Computed values

With PBEsol ΔSCF on HSE06 geometries, we obtain for a Hf atom (bonded to 6 O at 1.96 to 2.41 Å; 2.8 Å from the defect's centre; 4.6 Å into the amorphous HfO2 from the interface) at interstitial H (charge +1; 3.3 Å into the amorphous HfO2 from the interface) in a stack of amorphous HfO₂ on an amorphous InGaZnO₄ substrate (remark: atoms' shifts narrowly missed their lab check; one small model of the interface; the frozen core made Hf's shifts 21% too large in test molecules) a core-level Hf 4f binding-energy shift (relative to the same atom without the defect) of 0.27 eV, an initial-state part of the Hf 4f shift (relative to the same atom without the defect) of 0.27 eV and a final-state (screening) part of the Hf 4f shift (relative to the same atom without the defect) of 0.00 eV.

With HSE06, we obtain for a zirconium dopant on an aluminum site next to hydrogen at an interstitial site in sapphire (Al₂O₃) (charge -1, spin 1/2, about C1 symmetry, nucleus: Al with 6 O at 1.83 to 1.98 Å, 3.66 Å from the atom with the most spin) a quadrupole coupling eQVzz/h of ²⁷Al of -3.17 MHz, a field-gradient asymmetry η of 0.85, a net spin on the atom (in its Voronoi cell) of 0.002 electrons, a net s spin on the atom (in its PAW sphere) of 0.001 electrons and a net p spin on the atom (in its PAW sphere) of 0.001 electrons.

Calculations on a fluorine dopant on an oxygen site next to a sulfur dopant on an oxygen site in low quartz (SiO₂) (N↑ − N↓ equivalent to 1 μB at q = 0 and 0 μB at q = -1, higher-lying local minimum at q = 0) with HSE06 (remark: it has rearranged away from the named sites; one charge is never the lowest (negative U)) yield a transition level above valence band (0/-1) of 4.35 eV and a transition level below conduction band (0/-1) of 3.48 eV.

With HSE06 on r2SCAN+rVV10 geometries, we obtain for wurtzite-type AlN with boron substituted on 4.17% and lanthanum on 4.17% of the cation sites (fully relaxed, one Al₄₄B₂La₂N₄₈ SQS, uniform switching through the layered hexagonal (P6_3/mmc) structure) a calculated band gap (at the transition state) of 3.7 eV.

Calculations on a magnesium dopant on an indium site next to a phosphorus-on-indium antisite in indium phosphide InP (charge -1, C1 symmetry, local vibrational mode: the 12th highest of 14 found about its light atoms, in a phonon gap) with r2SCAN (remark: further local modes may be missing) yield a share of the mode's kinetic energy (on the defect's Mg) of 0.24, a share of the mode's kinetic energy (on the defect's P) of 0.20, a share of the mode's kinetic energy (on a P 2.26 Å from the defect's P) of 0.13, a share of the mode's kinetic energy (on a P 2.23 Å from the defect's P) of 0.09, a share of the mode's kinetic energy (on a P 2.56 Å from the defect's Mg) of 0.03 and a share of the mode's kinetic energy (on a P 2.28 Å from the defect's P) of 0.03.

With r2SCAN, we obtain for an O atom (bonded to 1 In and 2 Ga; 3.63 Å from the defect) at interstitial H (charge -1; as a hydroxyl; nearest metals In at 2.5 Å, In at 2.5 Å, In at 2.5 Å, Ga at 2.9 Å and Ga at 3.1 Å) in amorphous In-Ga-O with In:Ga = 1:2 (remark: such values missed their lab check; a learned potential made the glass; metals trap two of the electrons, and in HSE06 such forms are almost never as stable as charge +1; includes a lasting rearrangement of the glass) a quadrupole coupling C_Q of ¹⁷O of -3.52 MHz and a field-gradient asymmetry η of 0.34.

Calculations on the band of the Si-Cl stretch of Cl bonded to Si (one mode per cell) at the reacting site after the step N-H* + SiMe3Cl → N-SiMe2Cl* + CH4 on β-Si₃N₄(0001) with 6.0 NH₂/nm² and 6.0 NH/nm² (1.5 nm² surface cell) with PBEsol (remark: not checked against measurements; the product may have lower forms; less sure, as it couples to atoms that were held) yield an infrared intensity (per cell, field normal to the surface) of 9.6 km/mol.

Calculations on a boron dopant on a silicon site next to a carbon-on-silicon antisite in 4H-SiC (global-minimum configuration found for each charge state) with HSE06 (remark: not checked against measurements) yield a relaxation volume (charge 0) of -13.5 Å³, a slope of the formation energy with tensile biaxial strain in the (001) plane (charge 0) of 319 meV/%, a slope of the formation energy with tensile strain under uniaxial stress along [100] (charge 0, minimum over orientations) of 76 meV/% and a slope of the formation energy with tensile strain under uniaxial stress along [100] (charge 0, maximum over orientations) of 181 meV/%.

With r2SCAN+rVV10, we obtain for polar orthorhombic (Pca21) Hf0.5Zr0.5O2 with La on 6.25% of the cation sites, Ce on 3.12% of the cation sites and compensating vacancies on 1.56% of the O sites (stress-free, one quasi-random Zr15Hf14La2CeO63 cell, uniform polarization reversal through the tetragonal structure) (remark: this method missed its lab check; the tetragonal structure is distorted; real films switch at far lower fields) an intrinsic coercive field from the path's steepest slope (forward) of 15.6 MV/cm and an intrinsic coercive field from the path's steepest slope (backward) of 9.6 MV/cm.

Calculations on Zn on Hf's site near the interface of amorphous HfO2 on amorphous InGaZn4O7 (1.0 Å into the amorphous HfO2 from interface 2, at a site bonded to 7 O) with HSE06 (remark: one site in one model; a metastable level; involves a charge at which the stack's own anions bond to each other; this method missed its lab check; includes rebonding) yield a mass-weighted displacement ΔQ between the charge states (0/-1) of 17.9 amu^½ Å.

With ωB97M-V/SMD//B3LYP-D4, we obtain for aqueous-phase HF attack cleaving the Ge–N linkage of the GeF₃-NHGe(OH)₃ cluster representing an oxidized germanium nitride surface (with 3 extra explicit water molecules and 1 M etchant, via an associative route) (remark: this method missed its lab check) a Gibbs energy of the reactant complex relative to the separated reactants (25 °C) of 21.8 kJ/mol, a Gibbs energy of the first transition state relative to the separated reactants (Ge-O forms and H transfer, 25 °C) of 27.1 kJ/mol, a Gibbs energy of the first intermediate relative to the separated reactants (adduct, 25 °C) of -2.8 kJ/mol, a Gibbs energy of the second intermediate relative to the separated reactants (adduct, 25 °C) of 15.2 kJ/mol, a Gibbs energy of the third intermediate relative to the separated reactants (adduct, 25 °C) of -17.9 kJ/mol and a Gibbs energy of the fourth transition state relative to the separated reactants (Ge-F forms and H transfer, 25 °C) of -11.3 kJ/mol.

Calculations on a silicon dopant on a zirconium site next to a tantalum dopant on a zirconium site in monoclinic ZrO₂ (P2₁/c) (in the q = +1 charge state) with r2SCAN yield a Bader charge of O (mean over 2 atoms 1.6 Å from the defect's centre) of -1.26 e, a Bader charge of O (one atom 2.0 Å from the defect's centre) of -1.50 e, a Bader charge of O (mean over 2 atoms 2.4 Å from the defect's centre) of -1.50 e, a Bader charge of O (one atom 2.7 Å from the defect's centre) of -1.33 e, a Bader charge of O (one atom 2.8 Å from the defect's centre) of -1.33 e and a Bader charge of Zr (one atom 2.9 Å from the defect's centre) of 2.68 e.

With PBEsol, we obtain for yttrium and tantalum co-doped HfO₂, antipolar orthorhombic phase (Pbca), at 6.25% and 6.25% of cation sites, respectively (+2% biaxial strain relative to the polar phase's (001) plane, lowest-energy orientation for this phase, one Hf₂₈Y₂Ta₂O₆₄ SQS cell) (remark: not checked against measurements) a shortest edge of the pseudocubic cell of 4.925 Å, a middle edge of the pseudocubic cell of 5.130 Å and a longest edge of the pseudocubic cell of 5.340 Å.

Calculations on the reaction S(g) → S(surface) on rearranged form of bare C54-TiSi2(001), after adsorbing 11.5 S per nm² (1.57 nm² cell) with rev-vdW-DF2//r2SCAN+rVV10 (remark: not checked against measurements; a rebuilt layer, which a real surface needn't reach) yield a mean reaction energy (from zero up to this coverage) of -4.61 eV.

Calculations on an uncharged 180° domain wall in a CuInP2S6-type monolayer of CuSbP2S6 (started between two rows of mobile ions, two walls per 4 cells) with LDA (remark: not checked against measurements; the wall may be at a saddle, and functionals differ widely) yield a wall energy (negative if stripes are preferred) of -6.93 meV/Å, a wall width (from the steepest gradient between rows) of 5.7 Å and a peak polar displacement between the walls as a share of the uniform layer's of 0.96.

Calculations on the cleavage of the Si-N bond in Si(NHSiH₃)(OH)₂-NHSiH₃ (Si3N4 cluster model) by aqueous HF in the presence of HCl (explicit solvation by 3 extra waters, 1 molar etchant in preassociated form, associative channel) with ωB97M-V/SMD//B3LYP-D4 (remark: this method missed its lab check) yield an electronic energy of the reactant complex relative to the separated reactants of -74.5 kJ/mol, an electronic energy of the first transition state relative to the separated reactants (Si-F forms and 3 H transfers) of -52.3 kJ/mol, an electronic energy of the intermediate relative to the separated reactants (adduct) of -112.3 kJ/mol, an electronic energy of the second transition state relative to the separated reactants (Si-N breaks) of -91.1 kJ/mol and an electronic energy of the product complex relative to the separated reactants of -140.8 kJ/mol.

With HSE06 on r2SCAN geometries, we obtain for a Ga atom (bonded to 5 O; 3.73 Å from the defect) at an O vacancy holding two H (charge 0; as two H on metals; the missing O was bonded to 3 In and 1 Ga; nearest metals Ga at 2.1 Å, In at 2.2 Å, In at 2.2 Å, In at 2.3 Å and In at 3.6 Å) in amorphous In-Ga-O with In:Ga = 3:1 (remark: such values missed their lab check; a learned potential made the glass) a quadrupole coupling C_Q of ⁷¹Ga of -13.8 MHz.

With r2SCAN, we obtain for an O atom (bonded to 2 Ga and 2 Zn; 2.90 Å from the defect) at interstitial H (charge +1; as a hydroxyl; nearest metals Ga at 2.4 Å, Zn at 2.5 Å, Zn at 2.5 Å, Ga at 2.6 Å and Ga at 2.8 Å) in amorphous Ga-Zn-O with Ga:Zn = 5:1 (remark: not checked against measurements; a learned potential made the glass; without the cell's charged background, about 0.2 eV higher per unit of positive charge; with the core hole its sign may differ) an initial-state O 1s binding-energy shift (relative to its element's mean in the defect-free film) of 0.33 eV and an initial-state O 1s binding-energy shift (relative to the same atom without the defect) of 0.09 eV.

With transition-state theory on r2SCAN+rVV10 with PBEsol's prefactor, we obtain for a single Al adatom at a close-packed step of Rh(100) (remark: this method missed its lab check on barriers; the program warned about an electronic state; the slab's magnetism may be an artefact; the prefactor is assumed, and may be tenfold off) a rate per path of descending the step by exchange (25 °C) of 6.8e-06 s⁻¹, a rate per path of descending the step by exchange (100 °C) of 0.029 s⁻¹, a rate per path of descending the step by exchange (250 °C) of 390 s⁻¹ and a rate per path of descending the step by exchange (400 °C) of 77000 s⁻¹.

Calculations on the aqueous oxidation of the Ge-H bond of GeH2(SiH3)-H (a cluster model of SiGe) by ClO⁻ (3 further explicit waters, etchant at 1 mol/L, one-step oxidation) with LC-ωPBE-D3(BJ)/SMD//B3LYP-D4 (remark: this method missed its lab check; B3LYP-D4 and ωB97M-V disagree, so the saddle may be misplaced; only the oxidant's O transfer was searched, and its Cl transfer may be much faster; ωB97M-V's barriers for Ge and SiGe are far above those from measured etch rates) yield a Gibbs energy barrier at 25 °C (largest rise from the reactants or any minimum reached first) of 158.3 kJ/mol and a log10 of the Eyring rate per bond in s⁻¹ (25 °C, 1 mol/L of etchant) of -14.9.

With r2SCAN ΔSCF on r2SCAN+rVV10 geometries, we obtain for a surface Ga atom (bonded to 3 N, and to O of the adsorbate; level with the adsorbate-free surface's top heavy atom; Ga-N 1.91 to 1.94 Å, Ga-adsorbate O 2.08 Å) beside intact adsorbed CO2 on pristine GaN (101̄0) facet (coverage 1.01 × 10¹⁴ cm⁻²) (remark: its lab check passed, but had no case like this; its calibration, in a metal, may not carry over) a core-level Ga 2p3/2 binding energy (from the vacuum level of the adsorbate-free surface, calibrated to one measured line) of 1122.65 eV.

Calculations on an ordered monolayer of the thiol C6H5F9S (R-SH → RS* + ½ H2, R = 1H,1H,2H,2H-perfluorohexyl) on adsorbate-free Ir(111) surface with r2SCAN+rVV10 on rev-vdW-DF2 geometries (remark: not checked against measurements; a thicker slab probably binds a little more strongly; a small difference, which magnifies errors) yield a reaction energy per added molecule (on going from 2.24 to 2.62 per nm², negative if favourable) of -2.6 eV and a reaction energy per added molecule (on going from 2.62 to 3.14 per nm², negative if favourable) of -2.3 eV.

With r2SCAN, we obtain for a rhenium dopant on a hafnium site in ordered Hf₀.₅Zr₀.₅O₂ (P2₁) (ordered alloy) a Bader charge of the Re atom (defect charge -5) of 0.48 e.

With r2SCAN, we obtain for a free-standing 1.22 nm thick (100) film of PtAl (P213) (10 atomic layers, both faces Al/Pt-terminated and cut 0.92 Å above the next Al/Pt layer, with 4.2 O atoms/nm² adsorbed in an ordered layer on the top face, 300 K, current along the less conductive in-plane <100> axis) (remark: not checked against measurements) a ballistic conductance per width of 3.55 G₀/nm, a ballistic conductance per cross-sectional area of 0.226 ×10¹⁵ S/m², a ratio to the bulk's ballistic conductance per area of 1.12, a ratio to the bulk's conductivity (at the same constant relaxation time) of 0.886 and a ratio to the clean film's ballistic conductance (along the same crystal direction) of 0.724.